Relaxed structures from a DFT study of interstitial H near the interface of Al2O3 on 4H-SiC(0001)

They can include metastable forms and reference structures, such as a clean host or a free molecule. Learned potentials proposed many of the starting structures, and made any amorphous part.

A periodic cell (Al50C75H5O81Si75, charge -1), relaxed in r2SCAN:
286
Lattice="11.0974 0 0 -0.4268 11.0892 0 0.2194 0.2714 24.2736" pbc="T T T"
C 8.191 0.783 0.116
C 4.297 4.435 0.129
C 10.347 3.099 0.244
C 6.502 6.673 0.214
C 0.461 8.207 0.164
C 5.605 9.607 0.228
C 2.621 10.345 0.196
C 0.092 0.129 0.314
C 5.196 1.493 0.27
C 2.26 2.303 0.261
C 7.327 3.723 0.258
C 3.481 7.506 0.299
C 8.695 8.917 0.268
C 1.305 5.249 0.402
C 9.474 5.976 0.43
Si 6.5 0.247 0.796
Si 3.501 0.96 0.831
Si 8.623 2.511 0.798
Si 5.606 3.248 0.819
Si 4.766 6.18 0.758
Si 6.91 8.401 0.81
Si 9.028 10.687 0.84
Si 0.477 1.865 0.895
Si 2.663 4.036 0.93
Si 7.738 5.446 0.892
Si 1.737 7.022 0.858
Si 3.926 9.205 0.947
Si 0.935 9.897 0.853
Si 9.937 7.702 0.967
Si 10.723 4.749 1.079
C 6.484 0.298 2.723
C 3.482 1.041 2.743
C 8.62 2.517 2.735
C 5.609 3.26 2.737
C 4.757 6.216 2.707
C 6.928 8.434 2.732
C 0.52 1.821 2.783
C 2.631 4.014 2.802
C 7.745 5.471 2.789
C 1.773 6.976 2.774
C 9.903 7.707 2.834
C 3.918 9.192 2.816
C 0.919 9.92 2.767
C 9.043 10.672 2.75
C 10.73 4.748 2.904
Si 1.782 0.553 3.388
Si 9.89 1.304 3.39
Si 6.904 2.026 3.356
Si 3.917 2.766 3.389
Si 9.008 4.235 3.434
Si 6.03 4.987 3.38
Si 3.065 5.751 3.392
Si 8.18 7.202 3.407
Si 5.206 7.941 3.369
Si 2.204 8.697 3.414
Si 10.316 9.443 3.41
Si 7.333 10.164 3.373
Si 4.352 10.913 3.394
Si 0.934 3.521 3.457
Si 0.081 6.488 3.46
C 1.776 0.558 5.292
C 9.886 1.305 5.296
C 6.896 2.035 5.274
C 3.91 2.776 5.294
C 0.928 3.518 5.336
C 9.019 4.25 5.325
C 6.034 4.997 5.288
C 3.057 5.742 5.3
C 0.073 6.48 5.341
C 8.176 7.212 5.308
C 5.195 7.947 5.283
C 2.201 8.691 5.313
C 10.31 9.441 5.306
C 7.324 10.167 5.282
C 4.339 10.916 5.294
Si 6.471 0.311 5.908
Si 3.482 1.053 5.915
Si 0.498 1.787 5.928
Si 8.592 2.527 5.926
Si 5.621 3.272 5.909
Si 2.637 4.015 5.93
Si 10.734 4.75 5.945
Si 7.74 5.489 5.93
Si 4.764 6.231 5.924
Si 1.781 6.969 5.946
Si 9.881 7.715 5.934
Si 6.894 8.446 5.923
Si 3.915 9.185 5.918
Si 0.922 9.924 5.927
Si 9.027 10.668 5.919
C 6.46 0.31 7.8
C 3.477 1.056 7.803
C 0.494 1.787 7.816
C 8.585 2.53 7.822
C 5.622 3.281 7.807
C 2.631 4.016 7.823
C 10.73 4.75 7.832
C 7.747 5.498 7.82
C 4.76 6.235 7.822
C 1.775 6.963 7.838
C 9.878 7.717 7.818
C 6.886 8.45 7.819
C 3.907 9.188 7.821
C 0.921 9.918 7.817
C 9.022 10.67 7.81
Si 8.155 0.799 8.44
Si 5.188 1.553 8.421
Si 2.203 2.288 8.44
Si 10.299 3.015 8.438
Si 4.34 4.508 8.446
Si 2.624 10.424 8.447
Si 10.737 11.145 8.44
Si 7.321 3.788 8.466
Si 1.341 5.237 8.466
Si 9.451 5.999 8.46
Si 6.47 6.723 8.465
Si 3.48 7.466 8.464
Si 0.487 8.192 8.461
Si 8.592 8.944 8.451
Si 5.61 9.681 8.467
C 8.135 0.794 10.338
C 5.182 1.568 10.294
C 2.203 2.296 10.348
C 10.284 3.003 10.32
C 4.335 4.504 10.347
C 9.461 6.016 10.34
C 8.583 8.951 10.332
C 2.618 10.436 10.348
C 10.738 11.133 10.33
C 7.326 3.807 10.398
C 1.329 5.222 10.38
C 6.47 6.723 10.354
C 3.467 7.467 10.37
C 0.49 8.182 10.362
C 5.597 9.685 10.386
Si 3.488 1.075 10.94
Si 0.484 1.779 10.909
Si 8.575 2.512 10.9
Si 5.618 3.277 10.946
Si 2.627 4.016 10.947
Si 9.011 10.666 10.924
Si 6.419 0.33 10.983
Si 10.688 4.738 10.97
Si 4.769 6.237 10.96
Si 1.76 6.939 10.977
Si 9.865 7.739 10.987
Si 6.88 8.444 11.012
Si 3.888 9.197 10.98
Si 0.922 9.903 10.967
Si 7.785 5.561 11.057
H 0.505 1.746 12.388
H 4.736 6.201 12.453
O 6.219 0.467 12.629
O 3.601 1.162 12.606
O 8.479 2.413 12.562
O 5.583 3.172 12.623
O 2.758 4.02 12.627
O 10.544 4.653 12.556
O 1.837 6.894 12.642
O 9.751 7.912 12.645
O 6.908 8.322 12.611
O 3.771 9.316 12.631
O 0.927 9.723 12.614
O 9.09 10.734 12.562
O 7.973 5.742 12.689
Al 3.956 2.86 13.563
Al 8.077 7.443 13.593
Al 4.271 10.927 13.555
Al 6.907 2.253 13.673
Al 9.343 4.079 13.71
Al 2.07 8.532 13.672
Al 10.132 9.433 13.741
Al 9.569 1.044 13.782
Al 2.55 5.434 13.929
O 10.319 2.617 14.222
O 7.698 3.717 14.542
O 10.453 11.111 14.469
O 7.961 0.994 14.603
O 4.979 1.768 14.611
O 2.755 10.163 14.636
O 3.873 4.337 14.741
O 2.909 7.103 14.719
O 8.677 8.875 14.665
O 0.515 8.843 14.799
O 2.011 1.651 14.879
O 1.231 4.583 14.932
Al 1.085 11.002 14.872
Al 0.729 2.816 15.092
O 9.683 5.217 15.118
O 5.246 10.342 15.093
O 7.537 6.821 15.264
Al 7.761 5.107 15.68
Al 6.687 11.163 15.803
Al 0.107 5.553 15.926
Al 3.917 9.583 16.058
Al 4.684 1.433 16.317
Al 8.08 8.345 16.289
Al 4.37 4.401 16.432
Al 2.874 7.191 16.484
O 6.152 4.364 16.572
O 1.006 6.914 16.581
Al 0.411 8.642 16.641
O 11.093 2.445 16.726
O 0.619 10.672 16.679
O 6.367 1.407 16.804
O 4.548 7.996 16.811
O 2.342 8.908 16.898
O 7.415 10.038 16.95
O 3.587 11.073 17.038
O 9.712 8.436 17.1
O 4.009 2.809 17.231
O 3.197 5.549 17.246
O 8.557 4.893 17.34
Al 6.963 2.977 17.477
Al 0.398 0.991 17.581
O 0.191 4.812 17.57
O 8.605 2.376 17.714
Al 9.927 3.616 17.654
O 7.138 7.464 17.831
Al 2.061 10.506 17.827
Al 1.755 5.262 18.346
O 1.992 1.121 18.354
Al 5.351 7.762 18.419
Al 8.215 6.208 18.483
O 0.549 8.874 18.649
Al 7.142 10.275 18.734
Al 3.271 2.253 18.765
O 10.422 0.486 18.897
Al 9.904 8.592 18.892
O 5.561 9.559 18.986
O 6.389 3.33 19.113
O 2.163 3.644 19.147
O 9.63 6.906 19.316
Al 9.024 1.653 19.355
O 10.21 3.098 19.363
O 7.38 0.823 19.484
O 5.369 6.189 19.538
O 2.583 10.084 19.455
O 3.722 7.943 19.598
O 8.411 9.383 19.595
O 4.558 1.204 19.656
O 1.599 6.451 19.655
Al 1.945 8.312 19.717
Al 4.263 10.435 19.843
O 7.904 5.314 19.942
Al 0.695 3.179 20.063
Al 6.206 4.778 20.186
Al 5.996 2.101 20.329
Al 10.886 0.271 20.684
H 2.112 10.863 20.741
O 0.956 1.649 20.851
Al 9.283 6.15 20.942
Al 4.374 6.939 20.865
O 9.416 1.1 21.139
O 4.885 3.495 21.059
O 10.399 9.617 21.056
O 0.641 4.393 21.254
Al 1.437 6.053 21.47
Al 8.562 9.19 21.455
O 1.732 8.438 21.552
O 4.381 10.182 21.588
O 3.315 5.726 21.652
O 10.836 6.84 21.716
O 8.246 7.422 21.672
O 5.686 7.823 21.725
O 2.052 11.02 21.721
O 7.165 2.306 21.798
O 6.477 5.157 21.995
O 7.191 10.268 21.959
O 9.21 4.652 22.085
Al 8.178 0.875 22.381
Al 1.791 1.378 22.383
Al 4.028 4.242 22.45
Al 0.038 8.494 22.43
Al 6.85 6.801 22.541
Al 5.654 9.454 22.549
Al 7.634 3.918 22.584
Al 2.864 9.656 22.581
Al 10.823 4.332 22.787
O 2.718 2.775 22.981
O 0.405 0.661 23.149
O 9.38 9.179 23.13
O 3.739 8.202 23.174
O 1.189 5.382 23.261
H 5.394 1.756 23.445
H 9.743 6.314 23.616

A periodic cell (Al50C75H5O81Si75, charge -1), relaxed in r2SCAN:
286
Lattice="11.0974 0 0 -0.4268 11.0892 0 0.2194 0.2714 24.2736" pbc="T T T"
C 8.169 0.776 0.107
C 10.333 3.093 0.221
C 7.306 3.726 0.232
C 4.273 4.442 0.151
C 6.48 6.659 0.194
C 0.45 8.206 0.158
C 5.584 9.606 0.23
C 2.593 10.367 0.171
C 0.073 0.115 0.306
C 5.174 1.494 0.277
C 2.232 2.309 0.33
C 3.471 7.514 0.306
C 8.675 8.916 0.261
C 1.297 5.242 0.4
C 9.458 5.973 0.422
Si 6.478 0.245 0.796
Si 8.603 2.509 0.78
Si 5.588 3.249 0.816
Si 4.748 6.179 0.768
Si 6.888 8.395 0.798
Si 8.997 10.681 0.834
Si 3.487 0.969 0.862
Si 0.455 1.869 0.905
Si 7.722 5.441 0.883
Si 1.726 7.016 0.852
Si 3.909 9.216 0.945
Si 0.923 9.89 0.853
Si 2.647 4.042 0.972
Si 9.918 7.698 0.959
Si 10.708 4.744 1.063
C 6.469 0.294 2.723
C 8.604 2.514 2.722
C 5.597 3.258 2.735
C 4.745 6.215 2.711
C 6.914 8.427 2.722
C 9.031 10.67 2.741
C 3.47 1.035 2.761
C 0.499 1.81 2.784
C 2.619 4.013 2.827
C 7.73 5.467 2.78
C 1.761 6.972 2.767
C 9.889 7.703 2.824
C 3.9 9.195 2.813
C 0.906 9.917 2.76
C 10.718 4.742 2.891
Si 1.767 0.548 3.395
Si 9.87 1.301 3.39
Si 6.89 2.023 3.353
Si 3.908 2.764 3.4
Si 8.994 4.231 3.426
Si 6.017 4.984 3.381
Si 3.053 5.751 3.402
Si 8.166 7.197 3.401
Si 5.191 7.94 3.366
Si 2.191 8.693 3.413
Si 10.302 9.438 3.405
Si 7.318 10.159 3.367
Si 4.341 10.909 3.404
Si 0.917 3.515 3.459
Si 0.068 6.481 3.453
C 1.763 0.552 5.293
C 9.872 1.3 5.293
C 6.884 2.03 5.27
C 3.901 2.77 5.299
C 0.915 3.51 5.335
C 9.007 4.244 5.317
C 6.023 4.992 5.286
C 3.046 5.739 5.303
C 0.062 6.473 5.333
C 8.164 7.206 5.3
C 5.183 7.943 5.279
C 2.188 8.686 5.309
C 10.299 9.436 5.299
C 7.314 10.161 5.275
C 4.328 10.91 5.298
Si 6.462 0.305 5.909
Si 3.471 1.047 5.92
Si 0.484 1.781 5.93
Si 8.58 2.522 5.926
Si 5.612 3.266 5.912
Si 2.626 4.009 5.932
Si 10.721 4.743 5.943
Si 7.73 5.483 5.927
Si 4.754 6.226 5.925
Si 1.768 6.963 5.946
Si 9.87 7.709 5.929
Si 6.884 8.44 5.919
Si 3.903 9.179 5.919
Si 0.91 9.918 5.928
Si 9.015 10.662 5.917
C 6.452 0.302 7.799
C 3.467 1.049 7.805
C 0.484 1.78 7.816
C 8.575 2.524 7.818
C 5.613 3.274 7.806
C 2.621 4.008 7.822
C 10.72 4.742 7.828
C 7.737 5.491 7.814
C 4.752 6.228 7.819
C 1.765 6.955 7.833
C 9.868 7.711 7.81
C 6.877 8.443 7.813
C 3.896 9.18 7.818
C 0.911 9.91 7.814
C 9.012 10.664 7.805
Si 8.146 0.793 8.442
Si 5.18 1.546 8.425
Si 2.195 2.281 8.444
Si 10.288 3.007 8.437
Si 4.331 4.5 8.447
Si 8.582 8.938 8.447
Si 2.614 10.416 8.449
Si 10.727 11.138 8.44
Si 7.312 3.781 8.466
Si 1.333 5.229 8.464
Si 9.442 5.992 8.454
Si 6.462 6.716 8.463
Si 3.471 7.457 8.462
Si 0.477 8.183 8.456
Si 5.602 9.671 8.465
C 8.125 0.788 10.338
C 5.175 1.559 10.296
C 10.274 2.994 10.318
C 4.328 4.495 10.347
C 9.455 6.008 10.329
C 8.576 8.945 10.327
C 10.73 11.124 10.327
C 2.197 2.287 10.353
C 7.318 3.801 10.392
C 1.325 5.212 10.374
C 6.464 6.715 10.35
C 3.459 7.456 10.363
C 0.483 8.171 10.352
C 5.59 9.671 10.378
C 2.611 10.427 10.35
Si 3.484 1.066 10.948
Si 0.476 1.771 10.909
Si 8.562 2.507 10.905
Si 5.612 3.269 10.949
Si 9.001 10.661 10.925
Si 6.41 0.315 10.985
Si 2.622 4.009 10.954
Si 10.684 4.731 10.959
Si 4.763 6.228 10.958
Si 1.753 6.93 10.975
Si 9.858 7.73 10.979
Si 6.876 8.435 11.012
Si 3.882 9.182 10.974
Si 0.912 9.89 10.961
Si 7.781 5.553 11.052
H 0.499 1.737 12.385
H 4.731 6.198 12.45
O 10.554 4.649 12.542
O 6.202 0.418 12.623
O 3.606 1.146 12.617
O 8.457 2.423 12.566
O 5.577 3.17 12.622
O 2.759 4.016 12.634
O 1.833 6.884 12.636
O 9.749 7.905 12.632
O 6.913 8.311 12.61
O 3.768 9.29 12.623
O 0.908 9.699 12.604
O 9.08 10.736 12.561
O 7.981 5.733 12.68
Al 4.269 10.881 13.529
Al 3.946 2.853 13.586
Al 8.094 7.44 13.594
Al 6.897 2.3 13.717
Al 9.344 4.093 13.698
Al 2.039 8.506 13.68
Al 10.165 9.428 13.726
Al 9.568 1.044 13.783
Al 2.556 5.426 13.941
O 10.32 2.62 14.199
O 10.494 11.122 14.432
O 7.954 1.011 14.611
O 5.027 1.822 14.63
O 7.707 3.749 14.556
O 2.736 10.163 14.615
O 2.899 7.091 14.721
O 8.701 8.89 14.653
O 2.051 1.711 14.848
O 3.896 4.348 14.75
O 0.497 8.769 14.78
O 1.243 4.583 14.944
Al 1.12 11.069 14.869
Al 0.721 2.829 15.089
O 9.718 5.234 15.075
O 5.211 10.375 15.104
O 7.57 6.828 15.264
Al 7.822 5.121 15.717
Al 6.674 11.171 15.802
Al 0.114 5.543 15.944
Al 3.884 9.598 16.067
Al 4.671 1.407 16.306
Al 8.111 8.388 16.279
Al 4.402 4.389 16.443
Al 2.89 7.18 16.487
O 1.009 6.903 16.614
Al 0.416 8.634 16.61
O 0.645 10.685 16.625
O 11.072 2.427 16.701
O 6.192 4.343 16.658
O 6.342 1.371 16.849
O 4.569 8.008 16.78
O 2.349 8.889 16.877
O 7.415 10.046 16.926
O 3.515 11.083 17.042
O 9.734 8.49 17.139
O 4.011 2.791 17.224
O 8.717 5.035 17.318
O 3.228 5.542 17.255
Al 0.328 0.95 17.567
Al 6.883 2.915 17.585
O 0.236 4.778 17.589
Al 9.943 3.612 17.687
O 8.554 2.482 17.785
O 7.214 7.517 17.802
Al 1.988 10.455 17.876
O 1.913 1.086 18.413
Al 1.789 5.238 18.352
Al 8.478 6.413 18.402
Al 5.413 7.793 18.36
O 0.638 9.006 18.628
O 10.248 0.298 18.672
Al 3.245 2.197 18.731
Al 7.169 10.295 18.718
Al 9.966 8.883 18.946
O 5.581 9.562 18.963
O 6.323 3.385 19.238
O 2.21 3.622 19.158
Al 9.095 1.521 19.334
O 10.311 2.94 19.336
O 9.766 7.142 19.384
O 7.417 0.811 19.48
O 5.483 6.234 19.464
O 3.741 7.875 19.535
O 2.661 10.064 19.47
O 4.573 1.206 19.609
O 1.602 6.45 19.642
O 8.359 9.381 19.648
Al 1.991 8.292 19.694
O 8.151 5.405 19.814
Al 4.323 10.474 19.823
Al 6.505 4.955 20.015
Al 0.756 3.128 20.077
Al 5.854 2.19 20.476
H 2.125 10.765 20.672
Al 4.416 6.878 20.785
Al 9.372 6.222 20.929
O 0.99 1.672 20.986
O 10.418 9.605 21.08
O 9.436 1.028 21.196
O 0.641 4.41 21.207
O 4.674 3.181 21.343
Al 10.985 0.279 21.361
Al 1.475 6.051 21.451
O 1.759 8.371 21.543
Al 8.525 9.178 21.452
O 3.35 5.7 21.613
O 4.369 10.18 21.581
O 8.258 7.403 21.702
O 5.675 7.78 21.705
O 1.97 10.921 21.666
O 7.168 2.299 21.81
O 6.52 5.118 21.831
O 10.874 6.81 21.776
O 7.146 10.235 21.982
O 9.218 4.662 22.065
Al 8.112 0.846 22.367
Al 1.971 1.341 22.422
Al 0.056 8.458 22.432
Al 3.949 4.214 22.511
Al 6.843 6.758 22.516
Al 2.861 9.616 22.546
Al 7.649 3.904 22.553
Al 5.613 9.406 22.557
Al 10.838 4.329 22.751
O 0.467 0.6 23.111
O 2.667 2.793 23.086
O 9.371 9.215 23.126
O 1.242 5.331 23.248
O 3.772 8.216 23.184
H 5.352 1.766 23.454
H 9.719 6.3 23.608

A periodic cell (Al50C75H5O81Si75, charge -1), relaxed in r2SCAN:
286
Lattice="11.0974 0 0 -0.4268 11.0892 0 0.2194 0.2714 24.2736" pbc="T T T"
C 8.186 0.764 0.107
C 2.239 2.298 0.249
C 10.329 3.065 0.202
C 7.306 3.715 0.221
C 4.291 4.447 0.215
C 6.498 6.641 0.206
C 0.451 8.191 0.213
C 0.087 0.048 0.277
C 5.188 1.474 0.285
C 3.465 7.491 0.293
C 8.687 8.888 0.275
C 5.604 9.582 0.26
C 2.633 10.317 0.254
C 1.298 5.216 0.387
C 9.468 5.956 0.432
Si 6.495 0.231 0.804
Si 3.477 0.95 0.829
Si 0.485 1.814 0.806
Si 8.609 2.49 0.774
Si 5.6 3.228 0.833
Si 4.757 6.181 0.783
Si 6.91 8.373 0.822
Si 9.021 10.658 0.846
Si 7.735 5.423 0.891
Si 1.725 6.997 0.858
Si 0.939 9.87 0.892
Si 2.639 4.004 0.977
Si 9.933 7.677 0.985
Si 3.921 9.176 0.974
Si 10.713 4.715 1.056
C 6.477 0.273 2.73
C 3.472 1.021 2.747
C 0.504 1.775 2.734
C 8.607 2.495 2.718
C 5.605 3.237 2.745
C 4.752 6.202 2.723
C 6.921 8.403 2.741
C 2.619 3.989 2.829
C 7.737 5.444 2.787
C 1.766 6.944 2.776
C 9.892 7.679 2.847
C 3.914 9.162 2.837
C 0.917 9.891 2.793
C 9.029 10.64 2.754
C 10.723 4.714 2.885
Si 1.771 0.53 3.385
Si 9.883 1.277 3.371
Si 6.898 2 3.357
Si 3.911 2.738 3.396
Si 0.916 3.476 3.44
Si 9 4.207 3.424
Si 6.023 4.964 3.384
Si 3.056 5.727 3.404
Si 8.174 7.174 3.413
Si 5.201 7.918 3.388
Si 2.198 8.666 3.425
Si 10.309 9.416 3.417
Si 7.324 10.137 3.377
Si 4.341 10.891 3.397
Si 0.074 6.454 3.456
C 1.767 0.535 5.293
C 9.879 1.279 5.285
C 6.89 2.008 5.274
C 3.905 2.748 5.298
C 0.916 3.484 5.325
C 9.011 4.222 5.317
C 6.027 4.971 5.29
C 3.051 5.716 5.306
C 0.066 6.449 5.338
C 8.168 7.184 5.311
C 5.189 7.922 5.296
C 2.193 8.662 5.32
C 10.302 9.415 5.311
C 7.315 10.139 5.285
C 4.329 10.891 5.298
Si 6.463 0.284 5.91
Si 3.473 1.027 5.918
Si 0.487 1.759 5.926
Si 8.587 2.499 5.92
Si 5.615 3.244 5.91
Si 2.627 3.985 5.924
Si 10.726 4.718 5.938
Si 7.734 5.461 5.926
Si 4.758 6.204 5.928
Si 1.773 6.941 5.946
Si 9.875 7.688 5.931
Si 6.888 8.419 5.928
Si 3.906 9.16 5.923
Si 0.914 9.899 5.927
Si 9.019 10.644 5.916
C 6.452 0.283 7.803
C 3.469 1.03 7.808
C 0.485 1.761 7.818
C 8.578 2.504 7.817
C 5.615 3.254 7.805
C 2.622 3.987 7.818
C 10.724 4.72 7.826
C 7.741 5.471 7.813
C 4.755 6.208 7.823
C 1.768 6.936 7.835
C 9.873 7.693 7.813
C 6.881 8.423 7.821
C 3.898 9.163 7.825
C 0.914 9.893 7.819
C 9.014 10.647 7.808
Si 8.146 0.775 8.441
Si 5.18 1.527 8.424
Si 2.196 2.262 8.442
Si 10.289 2.988 8.438
Si 4.332 4.481 8.441
Si 9.446 5.973 8.448
Si 8.586 8.921 8.447
Si 10.728 11.121 8.439
Si 7.315 3.762 8.457
Si 1.336 5.21 8.457
Si 6.466 6.695 8.464
Si 3.473 7.438 8.46
Si 0.482 8.165 8.455
Si 5.603 9.652 8.467
Si 2.615 10.4 8.453
C 8.121 0.772 10.34
C 5.175 1.543 10.299
C 10.271 2.978 10.324
C 4.327 4.479 10.34
C 9.459 5.992 10.323
C 8.578 8.932 10.329
C 10.729 11.109 10.329
C 2.197 2.272 10.355
C 7.32 3.786 10.381
C 1.329 5.197 10.365
C 6.47 6.694 10.356
C 3.461 7.437 10.364
C 0.486 8.155 10.355
C 5.588 9.65 10.381
C 2.609 10.413 10.362
Si 0.476 1.756 10.909
Si 8.554 2.492 10.905
Si 5.615 3.257 10.932
Si 2.621 3.995 10.946
Si 10.692 4.719 10.95
Si 8.999 10.651 10.925
Si 6.406 0.294 10.986
Si 3.485 1.056 10.956
Si 7.79 5.53 11.043
Si 4.765 6.209 10.955
Si 1.755 6.911 10.97
Si 9.86 7.715 10.972
Si 6.878 8.417 11.007
Si 3.878 9.161 10.973
Si 0.907 9.875 10.96
H 0.504 1.719 12.386
H 4.729 6.177 12.448
O 10.582 4.665 12.535
O 6.183 0.377 12.621
O 3.611 1.148 12.632
O 8.424 2.426 12.566
O 5.584 3.188 12.607
O 2.751 4.017 12.627
O 1.84 6.864 12.638
O 9.751 7.895 12.627
O 6.918 8.287 12.606
O 3.749 9.265 12.627
O 0.88 9.679 12.611
O 9.076 10.743 12.562
O 8.019 5.688 12.679
Al 4.253 10.851 13.498
Al 3.967 2.904 13.568
Al 8.119 7.448 13.579
Al 6.886 2.348 13.742
Al 9.317 4.163 13.66
Al 2.016 8.504 13.687
Al 10.194 9.437 13.709
Al 9.552 1.068 13.768
Al 2.54 5.463 13.914
O 10.294 2.66 14.159
O 10.507 11.148 14.412
O 7.942 1.04 14.629
O 5.065 1.924 14.635
O 7.698 3.785 14.574
O 8.725 8.917 14.633
O 2.704 10.181 14.606
O 3.894 4.421 14.72
O 2.876 7.125 14.733
O 0.477 8.702 14.789
O 2.037 1.77 14.861
O 1.231 4.63 14.945
Al 1.127 11.137 14.864
O 9.709 5.309 15.039
Al 0.685 2.878 15.057
O 5.171 10.425 15.11
O 7.558 6.866 15.233
Al 7.815 5.169 15.707
Al 6.639 11.215 15.813
Al 0.095 5.593 15.929
Al 3.849 9.658 16.077
Al 8.158 8.429 16.245
Al 4.638 1.464 16.277
Al 4.368 4.458 16.417
Al 2.901 7.223 16.491
O 10.981 2.453 16.644
Al 0.422 8.674 16.626
O 0.622 10.682 16.59
O 6.155 4.411 16.687
O 1.029 6.907 16.719
O 4.584 8.027 16.796
O 6.292 1.411 16.878
O 2.36 8.923 16.894
O 7.356 10.051 16.922
O 3.463 11.158 17.015
O 3.946 2.859 17.145
O 9.746 8.523 17.148
O 8.716 5.053 17.287
O 3.224 5.608 17.267
Al 0.212 0.944 17.481
Al 6.807 2.971 17.616
O 0.156 4.822 17.573
Al 9.894 3.614 17.656
O 7.343 7.477 17.723
O 8.467 2.534 17.84
Al 1.962 10.537 17.893
Al 5.655 7.716 18.188
O 1.781 1.16 18.312
Al 1.685 5.42 18.304
Al 8.643 6.452 18.368
O 10.088 0.265 18.528
Al 3.048 2.341 18.579
O 0.623 9.125 18.637
Al 7.124 10.331 18.725
O 5.631 9.388 18.939
Al 9.946 9.05 18.988
O 2.109 3.778 19.088
Al 9.06 1.53 19.348
O 10.299 2.91 19.278
O 6.214 3.463 19.288
O 5.452 6.356 19.45
O 9.831 7.242 19.399
O 7.309 0.844 19.51
O 2.671 10.164 19.46
O 8.29 9.399 19.641
O 1.589 6.567 19.692
O 4.101 1.622 19.813
O 8.204 5.472 19.775
Al 1.831 8.433 19.843
O 3.621 8.041 19.95
Al 0.706 3.202 20.031
Al 6.549 5.071 19.954
Al 4.259 9.694 19.957
Al 5.783 2.187 20.471
H 2.32 10.933 20.8
O 1.214 1.814 20.931
Al 9.431 6.304 20.942
Al 4.438 6.884 20.921
O 10.365 9.743 21.019
O 9.54 1.133 21.174
O 0.511 4.487 21.152
Al 8.565 9.233 21.446
Al 11.176 0.45 21.475
Al 3.031 1.876 21.528
Al 1.425 6.025 21.474
O 4.577 2.984 21.64
O 3.348 5.654 21.626
O 1.654 8.749 21.626
O 4.46 10.183 21.616
O 8.255 7.434 21.658
O 7.166 2.329 21.773
O 6.472 5.14 21.774
O 10.927 6.941 21.79
O 5.709 7.806 21.776
O 2.28 11.243 21.752
O 7.208 10.295 21.996
O 9.188 4.73 22.075
Al 8.189 0.903 22.352
Al 7.628 3.929 22.536
Al 6.894 6.769 22.535
Al 0.031 8.626 22.51
Al 5.703 9.452 22.605
Al 3.921 4.265 22.669
Al 2.866 9.766 22.659
Al 10.803 4.298 22.753
O 2.647 2.878 23.049
O 9.358 9.121 23.133
O -0.045 11.265 23.126
O 1.214 5.31 23.229
O 3.683 8.199 23.166
H 5.407 1.758 23.463
H 9.74 6.311 23.621
